First-principles data

(111)-oriented polar orthorhombic Hf0.5Zr0.5O2 (space group Pca2_1) between short-circuited (0001)-oriented ruthenium electrodes (6 cation planes thick, ordered alloy, hcp Ru strained to fit the film, abrupt single-domain model, polarization counted from cubic fluorite, with 1/4 O removed for each outermost cation at its top interface, polarized toward the top interface) was studied in TASK on r2SCAN+rVV10 geometries (remark: not checked against measurements), where its change in conduction band offset at the top electrode relative to the stoichiometric interface equals -0.18 eV.
(001)-oriented polar orthorhombic Hf0.5Zr0.5O2 (space group Pca2_1) between short-circuited (110)-oriented tungsten electrodes (8 cation planes thick, ordered alloy, bcc W strained to fit the film, abrupt single-domain model, polarization counted from cubic fluorite, with 1/2 O removed for each outermost cation at its top interface, polarized toward the top interface) was studied in RPBE on r2SCAN+rVV10 geometries (remark: not checked against measurements), where its change in conduction band offset at the top electrode relative to the stoichiometric interface equals -0.77 eV.
Within LDA on r2SCAN+rVV10 geometries, (001)-oriented polar orthorhombic Hf0.5Zr0.5O2 (space group Pca2_1) between short-circuited (110)-oriented molybdenum electrodes (abrupt-interface single-domain slab with 8 cation planes, ordered cation arrangement, film lattice imposed in plane on bcc Mo, zero of polarization at cubic fluorite, 1/2 F inserted at the top interface per topmost cation, P toward the top electrode) (remark: not checked against measurements) is found to have a change in conduction band offset at the top electrode relative to the stoichiometric interface of 0.33 eV.